Simulation summary

According to HSE06, holes trapped by the film itself in glassy Si0.4N0.4O0.2 (remark: this method missed its lab check in oxides; a learned potential made the glass) has a standard deviation over sites of the vertical level above valence band (charge +2 to +1) of 0.40 eV. According to HSE06, the N vacancy in glassy Si–N (42.9 at.% Si and 57.1 at.% N) (remark: this method missed its lab check in oxides; a learned potential made the glass; only 3 of 12 sites gave a value) has a standard deviation over sites of the vertical level above valence band (charge +2 to +3) of 0.65 eV. According to HSE06, Zr on La's site in amorphous La2Si2O7 (remark: this method missed its lab check; a learned potential made the glass) has a standard deviation over sites of the vertical level above valence band (charge -1 to 0) of 1.36 eV. According to HSE06, W-site Mn in glassy O0.75W0.25 (remark: this method missed its lab check; a learned potential made the glass) has a standard deviation over sites of the vertical level above valence band (charge -2 to -1) of 0.47 eV, a standard deviation over sites of the vertical level above valence band (charge -3 to -2) of 1.21 eV and a standard deviation over sites of the vertical level above valence band (charge -4 to -3) of 0.35 eV.